{"formula": "orthorhombic CSe2 (carbon diselenide)", "sg": "No. 60", "xc": "HSE06+BSE", "binding energy E_bind of the lowest momentum-direct exciton [eV]": 1.965}
{"formula": "monoclinic C16H10HgN4S4", "sg": "No. 5", "xc": "HSE06+D3(BJ)", "calculated Eg^dir [eV]": 3.205}